| formula | symmetry | theory | crystallographic density Dx [g/cc] | nearest-neighbor distance averaged over all atoms [Å] | lattice parameter a [Å] | unit-cell edge length c [Å] | average distance from the Al site to its first coordination shell [Å] |
|---|---|---|---|---|---|---|---|
| Al4N3P | P3m1 | PBEsol | 3.010 | 1.948 | 3.265 | 10.81 | 1.943 |